At the DFT (r2SCAN) level, CsTaB2O6 (Pmn21) shows a shortest B–O bond length of 1.35 Å, a shortest Ta–O bond length of 1.87 Å and a shortest Cs–O bond length of 3.13 Å.